DFT results

Task: estimate the DFT-LDA result for TlKS (No. 62) (remark: doubtful: it relaxed to a cell whose proportions differ from the given one's by over 8%).
Answer: heat of formation -0.79 eV atom⁻¹

Task: estimate the HSE06 hybrid DFT result for Si$_2$GeC$_3$ (No. 8) (Cm ordering, 33% unlike pairs) (remark: doubtful: it includes the strain energy of another functional's geometry).
Answer: energy relative to the Cm ordering with 50% unlike pairs 6.886 meV/atom

Q: What does DFT (PBEsol) give for MgPd5Al2 (I4/mmm)?
A: The heat of formation is -0.79 eV atom⁻¹.

Task: estimate the PET-OMat-S (machine-learned potential) result for Hf$_2$AlSi$_2$ (No. 71).
Answer: K$_0$ 138 GPa